{"compound": "the reaction SiCH3* + H* → CH4* + Si* on Ni/Si-terminated NiSi(111)", "method": "RPBE//rev-vdW-DF2", "remark": "not checked against measurements", "reaction energy at infinite separation of the adsorbed species [eV]": 0.50}
{"compound": "gas-phase dissociative electron attachment e⁻ + Ni(MeCp)(OH) → Ni(MeCp) + OH⁻", "method": "ωB97M-V//ωB97X-D3(BJ)", "remark": "not checked against measurements", "thermochemical reaction threshold ΔE(0 K) [eV]": 2.32}
{"compound": "Ni2Al3", "space_group": "P-3m1", "system": "jump of one host Ni atom into a neighboring Ni vacancy, 4.01 Å jump with fractional vector 1, 1, 0", "method": "RPBE", "remark": "not checked against measurements; the jump passes through an intermediate minimum", "energy barrier Eb [eV]": 2.50}
{"compound": "gas-phase dissociative ionization e⁻ + InH2(NHtBu) → InH2 + NHtBu⁺ (rearranged) + 2 e⁻", "method": "B2GP-PLYP-D3(BJ)//ωB97X-D3(BJ)", "remark": "not checked against measurements", "thermochemical reaction threshold ΔE(0 K) [eV]": 8.01}
{"compound": "amorphous multicomponent oxide with In, Ga and Zn cations in a mole ratio of 1:3:6", "system": "Ga atom (bonded to 4 O; 2.49 Å from the defect) at interstitial H (charge +1; as a hydroxyl; nearest metals Zn at 2.4 Å, Ga at 2.5 Å, Zn at 2.6 Å, Zn at 2.8 Å and Zn at 2.9 Å)", "method": "HSE06 on r2SCAN geometries", "remark": "such values missed their lab check; a learned potential made the glass", "⁷¹Ga C_Q [MHz]": 15.9}
{"compound": "gaseous Sb(NMe2)", "system": "name: (dimethylamido)antimony", "method": "CCSD(T)//ωB97X-D3(BJ)", "remark": "not checked against measurements; a ground state's spin is unsure", "AIE [eV]": 6.78, "vertical electron affinity [eV]": 0.94, "adiabatic electron affinity EA_ad [eV]": 1.06}
{"compound": "amorphous In-Ga-Zn oxide (In:Ga:Zn = 2:1:1)", "system": "In atom (bonded to 6 O at 2.11 to 2.44 Å) (the lower in coupling of 2 such), defect-free, quenched sample 4", "method": "LAK on r2SCAN geometries", "remark": "such values missed their lab check, which had only other elements; a learned potential made the glass", "¹¹⁵In quadrupole coupling C_Q (eQV_zz/h) [MHz]": -154}
{"compound": "Al_Pt defect 1.0 Å beneath the Si-terminated (011) surface of PtSi", "system": "b < a < c setting, Al relaxes off-site", "method": "rev-vdW-DF2", "height of the aluminum atom over the uppermost atoms of the pristine surface [angstrom]": -0.14, "Al displacement from the ideal lattice site [angstrom]": 1.01, "nearest-neighbor Al–Pt distance [angstrom]": 2.55, "nearest-neighbor Al–Si distance [angstrom]": 2.55, "Al Bader charge [e]": 1.49, "maximal displacement magnitude among host atoms [angstrom]": 0.38}
{"compound": "transition state for HfCl4 + Si(OH)(NH2)3 → Hf(OSi(NH2)3)Cl3 + HCl in the gas phase", "system": "singlet path; second reactant: a molecular model of a silanol on nitride; surface modeled: silicon nitride", "method": "ωB97X-D3(BJ)", "remark": "another of the model's groups binds in the highest saddle, which may lie too low", "forming H–Cl bond length [angstrom]": 1.38, "forming-bond H-Cl Mayer BO": 0.73}
{"compound": "dried a-SiO2 with strained, exposed Si sites and 1.4 free OH/nm²", "system": "reaction [C4H9S]* + HfCl4 → Cl* + [C4H9S]HfCl3 at a full inhibitor layer of butanethiol (bound by BuSH → C4H9S* + H*; 0.7 per nm²), 1.45 nm² surface unit cell, gas-phase pressure of 10 Pa", "method": "transition-state theory on r2SCAN+rVV10", "remark": "not checked against measurements; one patch of a glass that a learned potential made; the slab has a lower form; with estimated vibrations", "log10(ν / s⁻¹) of the reaction out of the adsorbed state at 250 °C": 13.1, "log10 k_fwd (k_fwd in s⁻¹, adsorbed reactant) at 250 °C": -2.7}
{"compound": "Y-substituted Al0.67Sc0.33N in the rocksalt structure (Y cation-site fraction 16.7%)", "system": "0 GPa, Al24Sc16Y8N48 quasirandom supercell, single configuration", "method": "PBEsol", "remark": "the same calculation in HSE06 missed its lab check", "calculated bandgap energy (counting any defect levels) [eV]": 0.68}
{"compound": "adsorbate-free Ru(0001)", "system": "reaction F* + H* → HF (ligand's removal by adsorbed hydrogen; following HF → F* + H*), lateral cell area of 1.01 nm²", "method": "r2SCAN+rVV10", "transition-state Bader charge of the reacting F atom [e]": -0.65, "transition-state Bader charge of the reacting H atom [e]": 0.19}
{"compound": "rs-MgO (16-f.u. supercell, 1 Mg replaced with Ca)", "system": "stress-free, space group Im-3m, pseudocubic axes a ≤ b ≤ c", "method": "PBEsol on r2SCAN+rVV10 geometries", "remark": "not checked against measurements", "average a-axis dynamical effective charge of magnesium [e]": 1.98, "average Born dynamical charge of Mg along b [e]": 1.98, "average dynamical effective charge of magnesium in the c direction [e]": 1.98, "average a-axis dynamical effective charge of calcium [e]": 2.30, "average Born dynamical charge of Ca along b [e]": 2.30, "average dynamical effective charge of calcium in the c direction [e]": 2.30}
{"compound": "abstraction Ga(C2H5)3(g) + H(g) → Ga(C2H4)(C2H5)2(g) + H2(g)", "method": "PW6B95-D3(BJ)//ωB97X-D3(BJ)", "ΔH_rxn at 298 K [kJ mol⁻¹]": -69.0}
{"compound": "Si dangling bond (backed by two Si and one Ge) with N in place of the Si near the interface of HfO2/SiO2 on Si0.75Ge0.25(001) strained to Si", "system": "d = 0.5 Å into Si0.75Ge0.25, measured from interface 1 (SiO2 on the upper (001) face of Si0.75Ge0.25)", "method": "TASK", "remark": "one site in one model; one charge is only metastable; the same calculation in HSE06 missed its lab check", "(-1/-2) charge transition level above the VBM of Si0.75Ge0.25 [eV]": 0.85}
{"compound": "amorphous In-Zn oxide (In:Zn = 5:1)", "system": "O atom (bonded to 2 In and 2 Zn; 3.79 Å from the defect) at an O vacancy (charge 0; the missing O was bonded to 3 In and 1 Zn; nearest metals In at 1.8 Å, Zn at 2.4 Å, In at 2.6 Å, In at 2.7 Å and In at 3.0 Å)", "method": "HSE06 on r2SCAN geometries", "remark": "such values missed their lab check; a learned potential made the glass; it may ionize in a larger cell", "¹⁷O QCC (C_Q) [MHz]": -3.21}
{"compound": "the reaction CCHCHCC* → CHCHCC* + C* on Mo/N-terminated β-Mo2N(001)", "method": "harmonic transition-state theory on r2SCAN+rVV10//rev-vdW-DF2", "remark": "the same calculation in rev-vdW-DF2 missed its lab check on barriers", "base-10 logarithm of the forward reaction rate constant in s⁻¹ at 200 °C": 4.5, "base-10 logarithm of the forward reaction rate constant in s⁻¹ at 300 °C": 5.9, "base-10 logarithm of the forward reaction rate constant in s⁻¹ at 400 °C": 6.8, "log10 of the reverse reaction rate per site in s⁻¹ at unit coverages and 300 °C": 0.8}
{"compound": "CNH* → NH* + C* on Si-terminated NbSi2(10-12)", "method": "r2SCAN+rVV10//rev-vdW-DF2", "remark": "the same calculation in rev-vdW-DF2 missed its lab check", "activation energy (Ea) relative to the adsorbed reactant state [eV]": 1.44}
{"compound": "aqueous cleavage of the P-O bond of PO(OH)2-OPO(OH)2 (a cluster model of phosphosilicate glass) by F⁻", "system": "3 further explicit waters, etchant at 1 mol/L, an alternative to the lowest path found, dissociative path", "method": "ωB97M-V/SMD//B3LYP-D4", "remark": "this method missed its lab check; rough, as a constrained structure stands in for a saddle", "Gibbs energy of activation at 25 °C taken as the largest increase from the reactants or any preceding minimum [kJ mol⁻¹]": 112.0}
{"compound": "dissociative electron ionisation of an isolated Si2H5Cl molecule into Si2H5⁺, atomic chlorine and 2 outgoing electrons", "system": "parent molecule: chlorodisilane", "method": "CCSD(T)//ωB97X-D3(BJ)", "remark": "not checked against measurements", "thermochemical reaction threshold ΔE(0 K) [eV]": 12.12}
{"compound": "beta-trisilicon tetranitride", "system": "pair made of a P-on-Si substitution and a vacant N site (P_Si–Va_N), net charge 0, at the N lattice position having 3 Si atoms 1.73 to 1.74 Å away", "method": "r2SCAN", "remark": "such values missed their lab check", "N 1s EB(defective) − EB(pristine) in the initial-state picture for an atom 3.7 Å from the defect centre [eV]": -0.27, "N 1s EB(defective) − EB(pristine) in the initial-state picture for an atom 3.8 Å from the defect centre [eV]": -0.41}
{"compound": "gaseous C2F", "system": "name: fluoroethynyl radical", "method": "B2GP-PLYP-D3(BJ)//ωB97X-D3(BJ)", "AIE [eV]": 11.19, "adiabatic electron affinity EA_ad [eV]": 3.22}
{"compound": "zinc-blende aluminium antimonide", "system": "Ge-on-Sb substitution (Ge_Sb), atoms exchanged with reservoirs of the pure elements", "method": "HSE06", "remark": "not checked against measurements", "E_form (EF at midgap) [eV]": 0.56, "energetically most favorable charge state, Fermi level halfway between VBM and CBM [e]": -1, "formation energy (charge -1, Fermi level at VBM) [eV]": 1.44}
{"compound": "YPt2Sn", "space_group": "P63/mmc", "system": "r2SCAN structure", "method": "HSE06", "ρλ along the a axis at constant λ [×10⁻¹⁶ Ω m²]": 12.0, "ρλ along the c axis at constant λ [×10⁻¹⁶ Ω m²]": 28.7, "ρ·λ (constant-MFP model, with ρ taken as 3/Tr σ) [×10⁻¹⁶ Ω m²]": 14.9}
{"compound": "hydroxylated MgO(111) at a bridging OH density of 13.1 nm⁻²", "system": "reaction OH* + EtSH → SEt* + H2O (surface group's replacement), lateral cell area of 0.91 nm²", "method": "RPBE//r2SCAN+rVV10", "remark": "not checked against measurements; the product isn't quite the equation's", "reaction energy after desorption of the gaseous product, relative to the separated reactants [eV]": 1.10}
{"compound": "Si(111), with one H on each top Si atom", "system": "etch step (*Si)3SiBr + Br(g) → (*Si)2SiBr2 + *Si• (Br• breaking the Si-Si back bond), 1.15 nm² cell", "method": "HSE06-D3(BJ)//r2SCAN+rVV10", "remark": "this method missed its lab check on barriers; a barrierless path may exist; its electronic state is in doubt; semilocal DFT tends to lower or remove radicals' barriers; the etchant has already bound at the start; the saddle may be that of another motion", "Ea from the initial state of the path [eV]": 0.55, "effective activation energy Ea,eff (largest uphill climb from any state to a later one) [eV]": 0.60}
{"compound": "isolated slab with 2 metal-atom layers built from bulk non-polar Pbcn ZrO2 in the (111) orientation", "system": "Miller indices referred to a 5.0 × 5.6 × 5.2 Å cell, clean surface", "method": "PBEsol on r2SCAN+rVV10 geometries", "remark": "not checked against measurements", "bulk energy difference ΔE, parent phase minus monoclinic (P21/c) phase [meV per cation]": 159.5}
{"compound": "H atom loss from gas-phase GeHFCl2⁻ to give GeFCl2⁻", "method": "ωB97M-V//ωB97X-D3(BJ)", "remark": "not checked against measurements", "ΔE of dissociation at 0 K [eV]": 0.80}
{"compound": "the (31-43) twin boundary in hcp Ti", "method": "RPBE", "remark": "the same calculation in r2SCAN missed its lab check; may depend on the cell's size; the boundary is a wide layer", "specific grain boundary energy [J m-2]": 0.686}
{"compound": "Sc3P2 (scandium phosphide)", "space_group": "Pnma", "system": "r2SCAN-optimized geometry with lattice parameters b < a < c", "method": "HSE06", "ρλ along the a axis at constant λ [×10⁻¹⁶ Ω m²]": 62.0, "resistivity–mean free path product for transport along b, constant-λ approximation [×10⁻¹⁶ Ω m²]": 16.3, "ρλ along the c axis at constant λ [×10⁻¹⁶ Ω m²]": 58.5, "ρ·λ (constant-MFP model, with ρ taken as 3/Tr σ) [×10⁻¹⁶ Ω m²]": 31.7}
{"compound": "rhenium at the coincidence-lattice interface of molybdenum (110) with the tantalum-terminated (0001) face of WC-type TaN", "system": "areal solute density 1/1.05 nm⁻², commensurate 15:14 surface cells, θ = 0.4°, ε(TaN) = 1.4%, -0.7%", "method": "PBEsol", "remark": "the same calculation in r2SCAN missed its lab check; an idealized interface, with no sites tried inside the TaN", "change in ideal work of separation per segregant atom, Rice-Wang thermodynamic model, segregant on the TaN fracture surface (negative if embrittling) [eV]": 1.47}
{"compound": "fluorine at the coincidence-lattice interface of copper (111) with the tantalum-terminated (0001) face of WC-type TaN", "system": "areal solute density 1/0.66 nm⁻², commensurate 4:3 surface cells, θ = 30°, ε(TaN) = -0.6%, -0.6%", "method": "r2SCAN", "remark": "this method missed its lab check; an idealized interface, with no sites tried inside the TaN; the two sides sheared, so it depends on the coverage; the host has moments that may be an artifact; the conductor would break within itself first", "change in ideal work of separation per segregant atom, Rice-Wang thermodynamic model, segregant on the TaN fracture surface (negative if embrittling) [eV]": -3.68, "change in interfacial work of separation ΔW_sep per area, solute on the TaN side after fracture [J m-2]": -0.89}